Calculated properties

Calculations on PdCu2 in C2/m, No. 12 with r²SCAN yield a shortest distance from Pd to its first shell of neighbours of 2.552 Å and a longest distance from Pd to its first shell of neighbours of 2.764 Å.
Calculations on BaPd2Sn2 in C2/m with r²SCAN yield a shortest distance from Pd to its first shell of neighbours of 2.681 Å and a longest distance from Pd to its first shell of neighbours of 2.997 Å.